{"compound": "O on C's site with added H near the interface of SiO2 on 4H-SiC(11-20)", "system": "2.5 Å into the 4H-SiC from interface 1", "method": "HSE06", "remark": "one site in one model", "net spin moment (charge state +2) [μB]": 1, "largest Hirshfeld spin of one atom, on C (charge state +2) [μB]": 0.57}
{"compound": "Ga at the As site near the In0.5Ga0.5As(110) interface with Al2O3 on top", "system": "IF 1, upper (110) In0.5Ga0.5As face against Al2O3, depth 3.1 Å in In0.5Ga0.5As, NN: 2 Ga, 2 In", "method": "HSE06", "remark": "one site in one model", "net spin moment (charge state +1) [μB]": 1, "length of the Ga atom's shortest bond, to Ga (charge state +1) [Å]": 2.525, "intrinsic atomic orbital (IAO) charge of the Ga atom (charge state +1) [e]": -0.27, "largest Hirshfeld spin of one atom, on Ga (charge state +1) [μB]": 0.22}